Computed values

We ran DFT-r2SCAN on Sr3Cu4Si2 (#12) and found that its G is 27.7 GPa, its Young's modulus E is 71.2 GPa, its Poisson's ratio is 0.28, its mass per unit volume is 5.02 g/cm3, its bulk modulus B is 53.5 GPa and its universal elastic anisotropy (AU) is 1.1. We ran DFT-r2SCAN on Ba5Nb2O9(O2) (#15) and found that its G is 38.5 GPa, its Young's modulus E is 100 GPa, its Poisson's ratio is 0.30, its mass per unit volume is 5.97 g/cm3, its bulk modulus B is 80.3 GPa and its universal elastic anisotropy (AU) is 0.46. When Rh12GaB6 (#204) is calculated with DFT-r2SCAN, the G is 72.3 GPa, the Young's modulus E is 197 GPa, the Poisson's ratio is 0.36, the mass per unit volume is 10.4 g/cm3, the bulk modulus B is 235 GPa and the universal elastic anisotropy (AU) is 0.06. When BaY2Zn6 (#191) is calculated with DFT-r2SCAN, the G is 26.2 GPa, the Young's modulus E is 67.9 GPa, the Poisson's ratio is 0.29, the mass per unit volume is 5.96 g/cm3, the bulk modulus B is 52.7 GPa and the universal elastic anisotropy (AU) is 0.39. When BaCaGaGe (#38) is calculated with DFT-r2SCAN, the G is 22.6 GPa, the Young's modulus E is 54.8 GPa, the Poisson's ratio is 0.21, the mass per unit volume is 4.31 g/cm3, the bulk modulus B is 30.1 GPa and the universal elastic anisotropy (AU) is 0.91. When Pt2Te (#194) is calculated with DFT-r2SCAN, the G is 46.7 GPa, the Young's modulus E is 128 GPa, the Poisson's ratio is 0.37, the mass per unit volume is 14.6 g/cm3, the bulk modulus B is 163 GPa and the universal elastic anisotropy (AU) is 0.25. We ran DFT-r2SCAN on Cu4ZnAl (#12) and found that its G is 38.9 GPa, its Young's modulus E is 107 GPa, its Poisson's ratio is 0.38, its mass per unit volume is 7.85 g/cm3, its bulk modulus B is 145 GPa and its universal elastic anisotropy (AU) is 22. When Cu2SiS3 (Fdd2) is calculated with DFT-r2SCAN, the G is 38.8 GPa, the Young's modulus E is 102 GPa, the Poisson's ratio is 0.31, the mass per unit volume is 3.99 g/cm3, the bulk modulus B is 88.2 GPa and the universal elastic anisotropy (AU) is 0.71. In the lab, Cu2SiS3 (tetragonal) shows a density of 3.63 g/cm³ (300 K, low-temperature allotrope). We ran DFT-r2SCAN on Ba4Ta2O9 (P63/m) and found that its G is 34.8 GPa, its Young's modulus E is 91.4 GPa, its Poisson's ratio is 0.32, its mass per unit volume is 6.59 g/cm3, its bulk modulus B is 81.0 GPa and its universal elastic anisotropy (AU) is 0.09. We ran DFT-r2SCAN on La4PdIn (#216) and found that its G is 16.0 GPa, its Young's modulus E is 43.0 GPa, its Poisson's ratio is 0.34, its mass per unit volume is 6.85 g/cm3, its bulk modulus B is 45.7 GPa and its universal elastic anisotropy (AU) is 0.00. When Sc2RuZnC (#123) is calculated with DFT-r2SCAN, the G is 81.8 GPa, the Young's modulus E is 205 GPa, the Poisson's ratio is 0.25, the mass per unit volume is 5.61 g/cm3, the bulk modulus B is 132 GPa and the universal elastic anisotropy (AU) is 1.3. When Sc4NiRh2Zn (#166) is calculated with DFT-r2SCAN, the G is 47.2 GPa, the Young's modulus E is 125 GPa, the Poisson's ratio is 0.33, the mass per unit volume is 6.29 g/cm3, the bulk modulus B is 121 GPa and the universal elastic anisotropy (AU) is 0.04. We ran DFT-r2SCAN on Y3Ni2Ga4 (#12) and found that its G is 48.6 GPa, its Young's modulus E is 123 GPa, its Poisson's ratio is 0.27, its mass per unit volume is 6.45 g/cm3, its bulk modulus B is 84.8 GPa and its universal elastic anisotropy (AU) is 0.36. We ran DFT-r2SCAN on BaCaAg2In2 (P-3m1) and found that its G is 12.5 GPa, its Young's modulus E is 34.0 GPa, its Poisson's ratio is 0.36, its mass per unit volume is 6.03 g/cm3, its bulk modulus B is 37.6 GPa and its universal elastic anisotropy (AU) is 1.4. When TiV2Ir (P42/mmc) is calculated with DFT-r2SCAN, the G is 103 GPa, the Young's modulus E is 267 GPa, the Poisson's ratio is 0.30, the mass per unit volume is 10.1 g/cm3, the bulk modulus B is 220 GPa and the universal elastic anisotropy (AU) is 0.16. When YNbPd2Sn2 (#31) is calculated with DFT-r2SCAN, the G is 53.2 GPa, the Young's modulus E is 138 GPa, the Poisson's ratio is 0.30, the mass per unit volume is 8.03 g/cm3, the bulk modulus B is 115 GPa and the universal elastic anisotropy (AU) is 0.05. When Sc2AuGe (#11) is calculated with DFT-r2SCAN, the G is 46.6 GPa, the Young's modulus E is 121 GPa, the Poisson's ratio is 0.30, the mass per unit volume is 7.48 g/cm3, the bulk modulus B is 99.0 GPa and the universal elastic anisotropy (AU) is 1.2. When La6Zn5Al (Cmmm) is calculated with DFT-r2SCAN, the G is 26.0 GPa, the Young's modulus E is 66.0 GPa, the Poisson's ratio is 0.27, the mass per unit volume is 6.16 g/cm3, the bulk modulus B is 48.3 GPa and the universal elastic anisotropy (AU) is 1.0. When CaZrPt2 (P4/mmm) is calculated with DFT-r2SCAN, the G is 40.2 GPa, the Young's modulus E is 107 GPa, the Poisson's ratio is 0.33, the mass per unit volume is 10.6 g/cm3, the bulk modulus B is 101 GPa and the universal elastic anisotropy (AU) is 0.19. We ran DFT-r2SCAN on B2 ScAu and found that its G is 41.8 GPa, its Young's modulus E is 112 GPa, its Poisson's ratio is 0.34, its mass per unit volume is 10.4 g/cm3, its bulk modulus B is 117 GPa and its universal elastic anisotropy (AU) is 0.56. We ran DFT-r2SCAN on YMg5Ag2 (#71) and found that its G is 24.0 GPa, its Young's modulus E is 62.4 GPa, its Poisson's ratio is 0.30, its mass per unit volume is 4.02 g/cm3, its bulk modulus B is 50.0 GPa and its universal elastic anisotropy (AU) is 3.2. When CrFe3P4 (#6) is calculated with DFT-r2SCAN, the G is 132 GPa, the Young's modulus E is 310 GPa, the Poisson's ratio is 0.18, the mass per unit volume is 6.10 g/cm3, the bulk modulus B is 157 GPa and the universal elastic anisotropy (AU) is 0.24. We ran r2SCAN+rVV10 on La6As3PSe2 (#12) and found that its G is 43.8 GPa, its Young's modulus E is 110 GPa, its Poisson's ratio is 0.25, its mass per unit volume is 6.02 g/cm3, its bulk modulus B is 74.7 GPa and its universal elastic anisotropy (AU) is 1.2. We ran DFT-r2SCAN on Sr4IrAu (#123) and found that its G is 13.9 GPa, its Young's modulus E is 36.8 GPa, its Poisson's ratio is 0.32, its mass per unit volume is 6.05 g/cm3, its bulk modulus B is 34.9 GPa and its universal elastic anisotropy (AU) is 3.4.